With DFT (r2SCAN), we obtain for TaNb14Ir (Cmmm, no. 65) a plasma frequency of 5.90 eV, a rms Fermi velocity of 4.52 ×10⁵ m/s, a resistivity times mean free path of 6.97 ×10⁻¹⁶ Ω m², a lowest plasma frequency of 5.04 eV, a highest plasma frequency of 6.99 eV and a resistivity times mean free path along best axis of 4.99 ×10⁻¹⁶ Ω m².
With DFT (r2SCAN), we obtain for PdAu3Zn2 (C2/m, no. 12) a plasma frequency of 6.62 eV, a rms Fermi velocity of 9.85 ×10⁵ m/s, a resistivity times mean free path of 11.5 ×10⁻¹⁶ Ω m², a lowest plasma frequency of 6.39 eV, a highest plasma frequency of 6.90 eV and a resistivity times mean free path along best axis of 10.9 ×10⁻¹⁶ Ω m².
With DFT (r2SCAN), we obtain for TmCoGe2 (Cmcm, no. 63) a plasma frequency of 4.75 eV, a rms Fermi velocity of 6.04 ×10⁵ m/s, a resistivity times mean free path of 13.5 ×10⁻¹⁶ Ω m², a lowest plasma frequency of 2.65 eV, a highest plasma frequency of 5.90 eV and a resistivity times mean free path along best axis of 9.07 ×10⁻¹⁶ Ω m².
Calculations on Sc3ZnC (Pm-3m, no. 221) with DFT (r2SCAN) yield a plasma frequency of 2.39 eV, a rms Fermi velocity of 2.59 ×10⁵ m/s, a resistivity times mean free path of 24.1 ×10⁻¹⁶ Ω m² and a spin polarisation of current of -85 %.
Calculations on Ta3Si2 (P4/mbm) with DFT (r2SCAN) yield a plasma frequency of 4.18 eV, a rms Fermi velocity of 4.32 ×10⁵ m/s, a resistivity times mean free path of 13.5 ×10⁻¹⁶ Ω m², a lowest plasma frequency of 2.95 eV, a highest plasma frequency of 4.68 eV and a resistivity times mean free path along best axis of 11.2 ×10⁻¹⁶ Ω m².
Calculations on Y8As3S4 (C2/m) with DFT (r2SCAN) yield a plasma frequency of 2.82 eV, a rms Fermi velocity of 4.51 ×10⁵ m/s, a resistivity times mean free path of 31.3 ×10⁻¹⁶ Ω m², a lowest plasma frequency of 2.77 eV, a highest plasma frequency of 2.91 eV and a resistivity times mean free path along best axis of 30.2 ×10⁻¹⁶ Ω m².
With DFT (r2SCAN), we obtain for Ca2IrAl3 (P6_3/mmc, no. 194) a plasma frequency of 3.31 eV, a rms Fermi velocity of 4.15 ×10⁵ m/s, a resistivity times mean free path of 19.7 ×10⁻¹⁶ Ω m², a lowest plasma frequency of 3.14 eV, a highest plasma frequency of 3.39 eV and a resistivity times mean free path along best axis of 18.5 ×10⁻¹⁶ Ω m².
Calculations on tetragonal Mo2N with DFT (r2SCAN) yield a plasma frequency of 5.24 eV, a rms Fermi velocity of 4.38 ×10⁵ m/s, a resistivity times mean free path of 8.29 ×10⁻¹⁶ Ω m², a lowest plasma frequency of 5.03 eV, a highest plasma frequency of 5.34 eV and a resistivity times mean free path along best axis of 7.99 ×10⁻¹⁶ Ω m².